DFT results

The reaction N-H* + Hf(MeCp)2Me2 → N-Hf(MeCp)2Me* + CH4 (Hf(MeCp)2Me2 = dimethylbis(methylcyclopentadienyl)hafnium) at a full inhibitor layer of acetylacetone (enol) (bound by Hacac + NH2* → C5H7O2* + NH3; 3.4 per nm²), less one molecule per cell, on amorphous Si3N4 with 4.3 NH2 and 4.3 NH per nm² (1.16 nm² cell) was studied in HSE06-D3(BJ)//r2SCAN+rVV10 (remark: not checked against measurements; its edge-sharing tetrahedra may be unusually reactive; one patch of a glass that a learned potential made; the slab has a lower form), where its ETS − E(separated reactants) equals 1.77 eV, its Ea from the adsorbed state equals 2.71 eV, its transition-state energy difference between the inhibited and uninhibited surfaces (inhibited − uninhibited, each at its best site) equals 1.80 eV and its overall reaction energy, separated reactants to separated products equals -0.19 eV.
The reaction Mo(CO)6 → Mo(CO)5* + CO at a full inhibitor layer of butylphosphonic acid (bound by BuPO3H2 + OH* → PC4H10O3* + H2O; 5.4 per nm²) on OH-terminated amorphous Al2O3 (7.2 OH nm⁻²) (1.11 nm² cell) was studied in HSE06-D3(BJ)//r2SCAN+rVV10 (remark: not checked against measurements; a structure isn't fully relaxed; from a constrained structure, not a true saddle; one patch of a glass that a learned potential made; the reference layer relaxed to a lower form; the slab has a lower form), where its ETS − E(separated reactants) equals 12.25 eV and its Ea from the adsorbed state equals 12.74 eV.
Within optB88-vdW//r2SCAN+rVV10, the reaction O-[C4H12NSi]* + HfI4 → O-HfI3* + [C4H12NSi]I at a full inhibitor layer of bis(dimethylamino)dimethylsilane (bound by SiMe2(NMe2)2 + H* → SiC4H12N* + C2H7N; 1.7 per nm²), less one molecule per cell, on OH-terminated amorphous HfO2 (6.7 OH nm⁻²) (1.19 nm² cell) (remark: not checked against measurements; one patch of a glass that a learned potential made) is found to have an ETS − E(separated reactants) of 0.04 eV, an Ea from the adsorbed state of 1.43 eV, a ΔE, separated reactants → adsorbed products of -0.85 eV and an overall reaction energy, separated reactants to separated products of 0.22 eV.
The reaction O-H* + HfCl4 → O-HfCl3* + HCl at a full inhibitor layer of pivalic acid (bound by tBuCOOH + OH* → C5H9O2* + H2O; 2.8 per nm²), less one molecule per cell, on OH-terminated amorphous SiO2 (4.1 OH nm⁻²) (1.45 nm² cell) was studied in optB88-vdW//r2SCAN+rVV10 (remark: not checked against measurements; one patch of a glass that a learned potential made; the slab has a lower form), where its ETS − E(separated reactants) equals -0.66 eV, its Ea from the adsorbed state equals 0.58 eV, its transition-state energy difference between the inhibited and uninhibited surfaces (inhibited − uninhibited, each at its best site) equals 0.03 eV, its ΔE, separated reactants → adsorbed products equals -1.03 eV and its overall reaction energy, separated reactants to separated products equals -0.56 eV.
The reaction HfCp(NMe2)3 → Hf(C5H5)(NMe2)2* + NMe2* (HfCp(NMe2)3 = (cyclopentadienyl)tris(dimethylamido)hafnium) at a full inhibitor layer of HCOOH (bound by HCOOH → CHO2* + ½ H2; 7.4 per nm²), less one molecule per cell, on bare W(110) slab (1.48 nm² cell) was studied in optB88-vdW//r2SCAN+rVV10 (remark: not checked against measurements; from a constrained structure, not a true saddle; the inhibitors move aside, over an unknown barrier), where its ETS − E(separated reactants) equals 2.71 eV, its Ea from the adsorbed state equals 3.88 eV and its transition-state energy difference between the inhibited and uninhibited surfaces (inhibited − uninhibited, each at its best site) equals 4.94 eV.
The reaction O-H* + Hf(MeCp)2Me(OMe) → O-Hf(MeCp)2(OMe)* + CH4 (Hf(MeCp)2Me(OMe) = methoxo(methyl)bis(methylcyclopentadienyl)hafnium) on OH-terminated amorphous Ta2O5 (4.7 OH nm⁻²) (1.27 nm² cell) was studied in HSE06-D3(BJ)//r2SCAN+rVV10 (remark: r2SCAN+rVV10 missed its lab check on barriers; one patch of a glass that a learned potential made; the slab has a lower form), where its ETS − E(separated reactants) equals -1.43 eV.
The reaction Si-O + HF → Si-F + H-O of one molecule with one Si-O bond in amorphous Si36F8O68 representing fluorosilicate glass (SiOF) with 7 at.% F (at one 1.63 Å bond picked as typical, with the attacked Si bonded to 4 O, and the leaving O to 2 Si at an angle of 130° to the bond) was studied in r2SCAN+rVV10 (remark: barely checked against measurements; the glass is a bond-switching model; probably about 0.2 eV too low, to judge by coupled cluster on molecules), where its barrier height ΔE‡ relative to the infinitely separated molecule and glass equals 0.95 eV and its ΔE‡ relative to the molecule's lowest minimum beside the bond equals 0.95 eV.
Within optB88-vdW//r2SCAN+rVV10, the reaction Ru(EtCp)(dmpd) → C14H19Ru* + H* (by C-H scission; Ru(EtCp)(dmpd) = (2,4-dimethylpentadienyl)(ethylcyclopentadienyl)ruthenium) at a full inhibitor layer of bis(dimethylamino)dimethylsilane (bound by SiMe2(NMe2)2 → SiC6H17N2* + ½ H2; 1.9 per nm²), less one molecule per cell, on bare Ru(0001) slab (1.57 nm² cell) (remark: not checked against measurements; an unconfirmed saddle) is found to have an ETS − E(separated reactants) of -0.60 eV, an Ea from the adsorbed state of 0.79 eV and a transition-state energy difference between the inhibited and uninhibited surfaces (inhibited − uninhibited, each at its best site) of 0.45 eV.
The reaction [C5H7O2]* + TiCl4 → Cl* + [C5H7O2]TiCl3* at a full inhibitor layer of acetylacetone (enol) (bound by Hacac → C5H7O2* + ½ H2; 3.4 per nm²) on clean (100) surface of TiN (1.78 nm² cell) was studied in r2SCAN+rVV10 (remark: not checked against measurements; from a constrained structure, not a true saddle; the top may be a constrained point on the way into the layer), where its ETS − E(separated reactants) equals 0.60 eV.
Within r2SCAN+rVV10, the reaction RuO4 → RuO4* (between the inhibitors) at a full inhibitor layer of benzotriazole (bound by benzotriazole → C6H4N3* + ½ H2; 4.7 per nm²) on bare Cu(111) slab (1.48 nm² cell) (remark: not checked against measurements; the inhibitors move aside, over an unknown barrier; the top may be a constrained point on the way into the layer) is found to have an ETS − E(separated reactants) of 0.61 eV.
Within r2SCAN+rVV10, the reaction MoO2Cl2 → MoOCl2* + O* at a full inhibitor layer of aniline (bound by aniline → C6H6N* + H*; 4.5 per nm²) on bare C54-TiSi2(001) (1.57 nm² cell) (remark: not checked against measurements; the slab has a lower form; the top may be a constrained point on the way into the layer) is found to have an ETS − E(separated reactants) of 0.75 eV and a transition-state energy difference between the inhibited and uninhibited surfaces (inhibited − uninhibited, each at its best site) of 6.08 eV.
Within rev-vdW-DF2//r2SCAN+rVV10, the reaction [C5H7O2]* + Mo(NMe2)4 → NMe2* + [C5H7O2]Mo(NMe2)3* (Mo(NMe2)4 = tetrakis(dimethylamido)molybdenum) at a full inhibitor layer of acetylacetone (enol) (bound by Hacac → C5H7O2* + ½ H2; 3.3 per nm²) on bare Mo(110) (1.54 nm² cell) (remark: not checked against measurements; from a constrained structure, not a true saddle) is found to have an ETS − E(separated reactants) of 4.11 eV and an Ea from the adsorbed state of 4.73 eV.